cinnabar CdTe in #152, (10-10) plane strained biaxially by +2.4%
functional: Stillinger-Weber (force field)
lowest optical phonon frequency at Γ (imaginary shown as negative): -25.85 cm-1

IrAsSe in P213
functional: DFT (PBEsol)
atomic volume: 17.4 Å3/atom

Mg3ZnO4 in #47, uniaxial [010] strain of -2%
functional: DFT-LDA
strain-induced change in total energy: 3.316 meV atom⁻¹
tension-positive uniaxial stress: -5.806 GPa

TiS2 in #160
functional: rVV10
lowest optical phonon frequency at Γ (imaginary shown as negative): 103.3 cm-1

TiCrRu6 in P4/mmm
functional: rMS-RPBEl
atomic volume: 13.6 Å3/atom

AuCN in #183
functional: r²SCAN+D3(BJ)
remark: doubtful
ΔE_f: 0.32 eV per atom

Ba2TlInBr5Cl in P1, on the lattice of Sr2TlInBr5Cl
functional: MGGAC
calculated bandgap: 3.59 eV

SrPbLaTaO6 in #8
functional: DFT (PBEsol)
atomic volume: 15.1 Å3/atom

Tl3SO4F in #215, constrained to the Cs3SO4F lattice
functional: SevenNet-l3i5 (machine-learned potential)
remark: without LO-TO splitting
top zone-centre optical mode: 935 cm-1

B3As2Sb in Imm2, +2.4% biaxial strain in the (010) plane
functional: HSE06 hybrid DFT
calculated bandgap: 1.54 eV

Hf8Rh2AgAu in #139
functional: HSE06 hybrid DFT
atomic volume: 19.7 Å3/atom

Pb2GeSn in #156
functional: DFT-LDA
atomic volume: 32.1 Å3/atom

In5As2Sb3 in #44, (001) plane strained biaxially by -3%
functional: r²SCAN+D4
calculated bandgap: 0.00 eV
measured: unstrained InAs0.4Sb0.6 (alloy, F-43m): optical gap 0.1 eV (298 K, approximate composition of gap minimum; may be raised by Moss-Burstein shift, optical absorption)

Cd6SSe2Te3 in P3m1
functional: Stillinger-Weber (force field)
arithmetic mean of the Voigt and Reuss shear moduli: 24.89 GPa
Hill-averaged Young's modulus: 63.67 GPa
single-crystal elastic constant C11: 81.31 GPa
single-crystal elastic constant C12: 32.07 GPa
single-crystal elastic constant C13: 29.12 GPa
single-crystal elastic constant C33: 88.85 GPa

BaOCl in #12
functional: HSE06+D3
calculated bandgap: 4.51 eV

ScInN2 in #31
functional: DFT-LDA
calculated bandgap: 1.64 eV

Ni4Al3In5 in #215
functional: r2SCAN meta-GGA
calculated bandgap: 0.00 eV

CuZn2Si in #25
functional: DFT (PBEsol)
lowest optical phonon frequency at Γ (imaginary shown as negative): 65.98 cm-1

TiVAl2 in #139
functional: r2SCAN meta-GGA
remark: without LO-TO splitting
top zone-centre optical mode: 340 cm-1

K4ZnSb2 in R-3m
functional: DFT (PBEsol)
remark: doubtful
m_h* (harmonic average over directions): 1.623 m₀

AgGaSeTe in Cc, at 1.5 GPa
functional: HSE06 hybrid DFT
atomic volume: 27.1 Å3/atom

LuAuSTe in R-3m
functional: rVV10
single-crystal elastic constant C44: 4.18 GPa
Poisson's ratio ν_H in the Hill approximation: 0.426

VBrCl in P3m1
functional: mTASK
remark: not the ground state
magnetic moment per atom: 1.00 Bohr magnetons per atom

Cd4Zn2Se3STe2 in #5
functional: DFT-LDA
remark: doubtful: it includes the strain energy of another functional's geometry
ΔE_f: -0.49 eV per atom